## Ni2Si [Pnma], Mg on Ni's site, the lowest of the inequivalent sites, rich limits set by the pure elements or spontaneous vacancies, ignoring other compounds
optB86b-vdW on r²SCAN geometries results
remark: not checked against measurements
heat of solution of bulk magnesium at the Ni-rich limit: 1.15 eV
heat of solution of bulk magnesium at the Si-rich limit: 0.34 eV

## bare Cu(111) surface, C atom (in C4O4W; bonded to O and W, and to Cu of the surface; one of 2 alike) of the adsorbed product of the step W(CO)5* → W(CO)4* + CO* (earlier: W(CO)6 dissociates at its bond to CO), adsorption density 1.14 nm⁻²
PBEsol ΔSCF on r²SCAN+rVV10 geometries results
remark: its lab check passed, but had no case like this; the product may have lower forms
E_B(C 1s) (E_F = 0, calibrated to one experimental line): 285.60 eV